First-principles data

[harmonic transition-state theory on optB88-vdW//rev-vdW-DF2] the reaction RuO(C6H6)* → Ru(C6H6)* + O* on Ru(10-11) (remark: the same calculation in rev-vdW-DF2 missed its lab check on barriers; close to its periodic image, so may depend on the cell's size): log10 of the forward rate constant in s⁻¹ (200 °C) = 9.6, log10 of the forward rate constant in s⁻¹ (300 °C) = 10.2, log10 of the forward rate constant in s⁻¹ (400 °C) = 10.6, log10 of the backward rate constant in s⁻¹ (300 °C, per site at unit coverages) = 8.6
[harmonic transition-state theory on RPBE//rev-vdW-DF2] MoI3* → MoI2* + I* on Mo(110) (remark: a bond is so stretched that an adsorbate may be little more than its pieces; the barrier may be too low, as DFT didn't follow the whole path): log10 of the forward rate constant in s⁻¹ (200 °C) = 11.1, log10 of the forward rate constant in s⁻¹ (300 °C) = 11.3, log10 of the forward rate constant in s⁻¹ (400 °C) = 11.5, log10 of the backward rate constant in s⁻¹ (300 °C, per site at unit coverages) = 7.5